- Ba5Bi2O2 (space group C2/m): PBEsol harmonic mean of the directional hole effective masses 0.978 m_0, Voigt–Reuss–Hill shear modulus 12.39 GPa, Young's modulus E in the Hill approximation 32.50 GPa, Poisson's ratio (Voigt–Reuss–Hill average) 0.311, v_L (polycrystal) 2.686 km s⁻¹
- SnO (space group Pca21): r²SCAN+SOC harmonic mean of the directional hole effective masses 0.842 m_0
- Cu2GaBS4 (space group Ama2): r2SCAN (remark: doubtful: the gap is so narrow that the bands may be inverted) harmonic mean of the directional hole effective masses 0.530 m_0
- Cs2Ca2H2ClF3 (space group #69): PBEsol harmonic mean of the directional hole effective masses 0.886 m_0, Voigt–Reuss–Hill shear modulus 22.68 GPa, Young's modulus E in the Hill approximation 56.37 GPa, maximum zone-centre vibrational frequency of the computational cell 1006 cm⁻¹, Poisson's ratio (Voigt–Reuss–Hill average) 0.242, v_L (polycrystal) 4.335 km s⁻¹